DFT results

scalar-relativistic Hartree-Fock predicts that a two-atom system of uncharged Zr and I in free space (spin-polarized (unrestricted), lowest state found) (remark: unlike r2SCAN's) has a number of unpaired electrons (nα − nβ) at r = 0.5 Å of 7, a number of unpaired electrons (nα − nβ) at r = 1.2 Å of 3, a number of unpaired electrons (nα − nβ) at r = 1.3 Å of 5, a number of unpaired electrons (nα − nβ) at r = 1.4 Å of 5 and a number of unpaired electrons (nα − nβ) at r = 2.2 Å of 3.
DFT (PBEsol) predicts that v_{C}-mediated Sn_{C} diffusion in cubic diamond (carbon) (path: the lowest for long-range travel, charge -2) (remark: depends on the cell's size) has a diffusion energy barrier of 9.54 eV.
optB88-vdW//rev-vdW-DF2 predicts that the reaction Al(CH3CH(CH2)CH3)2(Me-amd)* → Al(CH3CH(CH2)CH3)(Me-amd)* + CH3CH(CH2)CH3* on Al-terminated θ-CuAl2(001) (Me-amd: N,N'-dimethylacetamidinate) (remark: this method puts whole depositions too far uphill) has an energy change of the surface reaction, each species adsorbed on its own of -0.09 eV.
transition-state theory on rev-vdW-DF2//r2SCAN+rVV10 predicts that bis(cyclopentadienyl)dimethylhafnium adsorbed on a full inhibitor layer of (dimethylamino)trimethylsilane (bound by SiMe3(NMe2) → SiC5H14N* + ½ H2; 2.0 per nm²) on bare W(110) (1.48 nm² cell, gas at 10 Pa) (remark: not checked against measurements; with estimated vibrations) has a lg θeq for molecular adsorption at 250 °C, with no reactions considered of -9.3.